Simulation summary

tetragonal Ti4MoNi (P4/mmm, no. 123) / MACE-MPA-0 (machine-learned potential) / V/N: 15.5 Å3/atom
monoclinic Cs2InGaSe4 (C2, no. 5) / r2SCAN+SOC / E_form: -1.14 eV/atom
tetragonal CaZnIn5 (P4/mmm, no. 123) / AM05 / E_form: -0.17 eV/atom
monoclinic AgHg2InSeS3 (Cm, no. 8) / r2SCAN / highest zone-center phonon frequency of the computed cell: 312.3 cm⁻¹ / E_mix (ref. AgHg2InS4 and AgHg2InSe4, both Cm): 2.524 meV per atom